| Formula | System | Functional | Remark | Result |
|---|---|---|---|---|
| Mo(110), with half a layer of O in threefold hollows (2×1) | surface Mo atom (bonded to O and 10 Mo, and to N of the adsorbate; 1.0 Å below the adsorbate-free surface's top heavy atom) beside intact adsorbed Ti(NMe2)4, coverage 0.89 per nm² | r2SCAN+rVV10 | at best metastable, as a reacted form is lower | bonded Mo–O distance 2.09 Å; length of the shortest molybdenum–molybdenum bond 2.58 Å; max. Mo-Mo bond distance 3.33 Å; bond length between surface Mo and adsorbate N 2.35 Å |
| amorphous HfO₂ with a surface fluorine density of 6.7 nm⁻² | Mo atom (bonded to 2 O and 2 Cl, and to F of the surface) of intact adsorbed MoO2Cl2, coverage 0.84 per nm² | r2SCAN+rVV10 | one small patch, and a learned potential made the glass; the surface is metastable, as it has a lower form; at best metastable, as a reacted form is lower | bonded Mo–O distance 1.71 Å; d_min(Mo–Cl) 2.23 Å; Mo-Cl bond length (max) 2.26 Å; interatomic distance of the Mo-F bond (adsorbate to substrate) 2.18 Å; height above the topmost non-hydrogen atom of the adsorbate-free surface -0.2 Å |